DFT results

NiGe2 (space group Cmce), +2% (010) biaxial strain; SCAN; electronic DOS in a window of about ±0.4 eV centered on the Fermi energy: 0.369 states/eV per atom
CuRh5Al9 (space group R3), at 9 GPa; DFT (LDA); electronic DOS in a window of about ±0.4 eV centered on the Fermi energy: 0.415 states/eV per atom